amorphous In-Ga-Zn-O (In:Ga:Zn = 5:1:3), 40 In atoms, non-defective cell, melt-quench realization 6
functional: r2SCAN meta-GGA
remark: not checked against measurements; a learned potential made the glass
SD over atoms of the In 1s chemical shift (initial state): 0.20 eV
minimum minus mean In 1s binding energy in the initial-state approximation: -0.41 eV
highest In 1s binding energy shift from the atoms' average in the initial-state approximation: 0.39 eV